DFT results

| compound | case | functional | remark | result |
|---|---|---|---|---|
| W on Ga's site with added F near the interface of amorphous Al2O3 on amorphous InGaZnO4 | 6.7 Å into the amorphous InGaZnO4 from interface 1 | HISS | one site in one model; includes a wider rearrangement of the stack; not checked against measurements | binding energy E_b referenced to an isolated F atom, positive for a bound state, for the Fermi level at the valence band maximum of amorphous InGaZnO₄ 0.74 eV; binding energy of F relative to a free F atom (positive if bound), Fermi level at midgap of amorphous InGaZnO₄ 2.52 eV; E_b(F) at E_F = E_C of a-InGaZnO₄ (vs. free F atom, E_b > 0 means bound) 4.30 eV |
| O-vacancy center plus extra F in the near-interface region of the Si₄O₅N₂/Si(001) structure | z = 0.3 Å into amorphous Si₄O₅N₂, with z = 0 at interface 1 | r²SCAN | one site in one model; its depth differs with its charge; not checked against measurements | binding energy relative to an isolated F atom with the Fermi level at the Si valence band maximum (positive = bound) 4.75 eV |
| V_O–F complex near the a-SiO₂/a-InGaZnO₄ interface, model 2 | z = 2.3 Å into amorphous InGaZnO₄, with z = 0 at interface 1 | HISS | one site in one model; not checked against measurements | energy released on binding a free F atom, with the defect in charge state +1 both before and after 6.28 eV |
| defect complex of an oxygen vacancy and an added fluorine atom near the a-HfO₂/a-In₃GaZn₂O₈ heterointerface | z = 2.0 Å into amorphous HfO₂, with z = 0 at interface 1 | HISS | one site in one model; a lower structure may be missing; not checked against measurements | binding energy E_b referenced to an isolated F atom, positive for a bound state, for the Fermi level at the valence band maximum of amorphous In₃GaZn₂O₈ 1.74 eV; binding energy of F relative to a free F atom (positive if bound), Fermi level at midgap of amorphous In₃GaZn₂O₈ 3.34 eV; E_b(F) at E_F = E_C of a-In₃GaZn₂O₈ (vs. free F atom, E_b > 0 means bound) 4.93 eV |
| an As dangling bond (backed by two Ga and one In) with added F near the interface of Al2O3 on In0.5Ga0.5As(110) | 0.6 Å into the In0.5Ga0.5As from interface 1, the upper (110) face of In0.5Ga0.5As against Al2O3 | HSE06 | one site in one model; the defect moves or rebonds away from this site; the site was built around H, so may be tight; a lower structure may be missing; the passivant doesn't stay bonded at the defect; not checked against measurements | energy released on binding a free F atom, with the defect in charge state 0 both before and after 4.57 eV; energy released on binding a free F atom, with the defect in charge state -1 both before and after 4.41 eV; binding energy relative to an isolated F atom (positive if bound) with the Fermi level at the valence band maximum of In₀.₅Ga₀.₅As 4.57 eV; binding energy relative to an isolated F atom with the Fermi level at midgap of In₀.₅Ga₀.₅As (positive = bound) 4.73 eV; F binding energy E_b (free-atom reference, positive if bound, E_F at the In₀.₅Ga₀.₅As CBM) 4.99 eV |
| a Se vacancy with added F near the interface of amorphous HfO2 on monolayer WSe2 | 1.6 Å into the monolayer WSe2 from interface 1 | HISS | one site in one model; not checked against measurements | energy released on binding a free F atom, with the defect in charge state 0 both before and after 4.15 eV; binding energy (positive if bound) relative to a free F atom (Fermi level at the VBM of monolayer WSe2) 4.88 eV |
| defect complex of an oxygen vacancy and an added fluorine atom near the a-Al₂O₃/a-In₃GaZn₂O₈ heterointerface | z = 0.6 Å into amorphous In₃GaZn₂O₈, with z = 0 at interface 2 | r²SCAN | one site in one model; not checked against measurements | energy released on binding a free F atom, with the defect in charge state +1 both before and after 6.90 eV |
| defect complex of an oxygen vacancy and an added fluorine atom near the a-HfO₂/a-SiO₂ heterointerface | z = 0.3 Å into amorphous HfO₂, with z = 0 at interface 1 | HSE06 | one site in one model; a lower structure may be missing; its depth differs with its charge; not checked against measurements | binding energy E_b referenced to an isolated F atom, positive for a bound state, for the Fermi level at the valence band maximum of amorphous HfO₂ 2.88 eV; binding energy of F relative to a free F atom (positive if bound), Fermi level at midgap of amorphous HfO₂ 5.66 eV |
| a Ga dangling bond (backed by three N) with added F near the interface of SiO2 on the polar faces of GaN | 0.7 Å into the GaN from interface 1, the Ga face, (0001), of GaN against SiO2 | r²SCAN | one site in one model; the site was built around H, so may be tight; a lower structure may be missing; not checked against measurements | energy released on binding a free F atom, with the defect in charge state 0 both before and after 5.40 eV; binding energy relative to an isolated F atom (positive if bound) with the Fermi level at the valence band maximum of GaN 3.09 eV; binding energy relative to an isolated F atom with the Fermi level at midgap of GaN (positive = bound) 4.27 eV; F binding energy E_b (free-atom reference, positive if bound, E_F at the GaN CBM) 5.40 eV |
| an O vacancy with added F near the interface of amorphous HfO2 on amorphous InGaZn4O7 | 0.9 Å into the amorphous InGaZn4O7 from interface 2 | HISS | one site in one model; not checked against measurements | energy released on binding a free F atom, with the defect in charge state +1 both before and after 5.96 eV; E_b(F) at E_F = E_C of a-InGaZn₄O₇ (vs. free F atom, E_b > 0 means bound) 4.77 eV |
| SiO₂/Si(110) | Si dangling bond (backed by three Si, a centre of the Pb family) with added F near the interface, 0.8 Å on the silicon side of interface no. 2 | r²SCAN | one site in one model; the site was built around H, so may be tight; a lower structure may be missing; not checked against measurements | energy released on binding a free F atom, with the defect in charge state 0 both before and after 5.52 eV; binding energy relative to an isolated F atom with the Fermi level at the Si valence band maximum (positive = bound) 5.52 eV; BE relative to gas-phase atomic F (E_F = (E_C + E_V)/2 of Si, positive = favorable binding) 5.52 eV; binding energy E_b with respect to a free F atom (E_F at the Si CBM, E_b > 0 if bound) 5.52 eV |
| defect complex of an oxygen vacancy and an added fluorine atom near the a-Al₂O₃/a-InGaZn₄O₇ heterointerface | z = 0.4 Å into amorphous Al₂O₃, with z = 0 at interface 2 | HISS | one site in one model; a nearby site is lower; a lower state of another sort isn't counted; includes a wider rearrangement of the stack; an unsure charge correction; a lower structure may be missing; not checked against measurements | binding energy E_b referenced to an isolated F atom, positive for a bound state, for the Fermi level at the valence band maximum of amorphous InGaZn₄O₇ 2.15 eV; binding energy of F relative to a free F atom (positive if bound), Fermi level at midgap of amorphous InGaZn₄O₇ 3.85 eV; E_b(F) at E_F = E_C of a-InGaZn₄O₇ (vs. free F atom, E_b > 0 means bound) 5.55 eV |
| defect complex of an oxygen vacancy and an added fluorine atom near the a-HfO₂/a-InGaZnO₄ heterointerface | z = 2.4 Å into amorphous InGaZnO₄, with z = 0 at interface 1 | HISS | one site in one model; includes a wider rearrangement of the stack; a lower structure may be missing; not checked against measurements | binding energy E_b referenced to an isolated F atom, positive for a bound state, for the Fermi level at the valence band maximum of amorphous InGaZnO₄ 1.21 eV; binding energy of F relative to a free F atom (positive if bound), Fermi level at midgap of amorphous InGaZnO₄ 2.99 eV; E_b(F) at E_F = E_C of a-InGaZnO₄ (vs. free F atom, E_b > 0 means bound) 4.76 eV |
| an O vacancy with added F near the interface of amorphous HfO2 on amorphous InGa3Zn2O8 | 5.8 Å into the amorphous HfO2 from interface 1 | r²SCAN | one site in one model; a lower structure may be missing; not checked against measurements | binding energy E_b referenced to an isolated F atom, positive for a bound state, for the Fermi level at the valence band maximum of amorphous InGa₃Zn₂O₈ 3.38 eV; binding energy of F relative to a free F atom (positive if bound), Fermi level at midgap of amorphous InGa₃Zn₂O₈ 4.23 eV; E_b(F) at E_F = E_C of a-InGa₃Zn₂O₈ (vs. free F atom, E_b > 0 means bound) 5.09 eV |
| a Si dangling bond (backed by three C) with added F near the interface of SiO2 on 4H-SiC(1-100) | 0.4 Å into the 4H-SiC from interface 2 | r²SCAN | one site in one model; a nearby site is lower; a lower state of another sort isn't counted; the site was built around H, so may be tight; a lower structure may be missing; not checked against measurements | energy released on binding a free F atom, with the defect in charge state 0 both before and after 6.36 eV |
| Si dangling bond (backed by two Si and one Ge) with added F near the interface of HfO2/SiO2 on Si0.5Ge0.5(001) strained to Si | Si₀.₅Ge₀.₅ side, 0.6 Å from interface 1, i.e. the upper (001) face of Si₀.₅Ge₀.₅ meeting SiO₂ | HSE06 | one site in one model; the site was built around H, so may be tight; a lower structure may be missing; not checked against measurements | energy released on binding a free F atom, with the defect in charge state 0 both before and after 5.68 eV; binding energy relative to an isolated F atom (positive if bound) with the Fermi level at the valence band maximum of Si₀.₅Ge₀.₅ 5.68 eV; binding energy relative to an isolated F atom with the Fermi level at midgap of Si₀.₅Ge₀.₅ (positive = bound) 5.61 eV; F binding energy E_b (free-atom reference, positive if bound, E_F at the Si₀.₅Ge₀.₅ CBM) 5.24 eV |
| a Ge dangling bond (backed by two Ge and one O) with added F near the interface of SiO2 on Ge(001) | 0.6 Å into the Ge from interface 1 | HISS | one site in one model; the site was built around H, so may be tight; a lower structure may be missing; not checked against measurements | energy released on binding a free F atom, with the defect in charge state 0 both before and after 5.02 eV; binding energy relative to an isolated F atom with the Fermi level at the Ge valence band maximum (positive = bound) 4.75 eV; BE relative to gas-phase atomic F (E_F = (E_C + E_V)/2 of Ge, positive = favorable binding) 4.86 eV; binding energy E_b with respect to a free F atom (E_F at the Ge CBM, E_b > 0 if bound) 4.40 eV |
| Ge dangling bond (backed by two O and one Ge) with added F near the interface of GeO2 on Ge(001) (model 2) | z = 1.2 Å into amorphous GeO₂, with z = 0 at interface 1 | r²SCAN | one site in one model; the site was built around H, so may be tight; a lower structure may be missing; not checked against measurements | energy released on binding a free F atom, with the defect in charge state 0 both before and after 5.12 eV; binding energy relative to an isolated F atom with the Fermi level at the Ge valence band maximum (positive = bound) 4.81 eV; BE relative to gas-phase atomic F (E_F = (E_C + E_V)/2 of Ge, positive = favorable binding) 4.94 eV; binding energy E_b with respect to a free F atom (E_F at the Ge CBM, E_b > 0 if bound) 4.99 eV |
| a Ga dangling bond (backed by three N) with added F near the interface of SiO2 on the polar faces of Al0.25Ga0.75N | 0.6 Å into the Al0.25Ga0.75N from interface 1, the metal face, (0001), of Al0.25Ga0.75N against SiO2 | HSE06 | one site in one model; the site was built around H, so may be tight; a lower structure may be missing; the passivant also bonds to other atoms; not checked against measurements | energy released on binding a free F atom, with the defect in charge state 0 both before and after 5.34 eV; binding energy relative to an isolated F atom (positive if bound) with the Fermi level at the valence band maximum of Al₀.₂₅Ga₀.₇₅N 2.26 eV; binding energy relative to an isolated F atom with the Fermi level at midgap of Al₀.₂₅Ga₀.₇₅N (positive = bound) 4.12 eV; F binding energy E_b (free-atom reference, positive if bound, E_F at the Al₀.₂₅Ga₀.₇₅N CBM) 5.34 eV |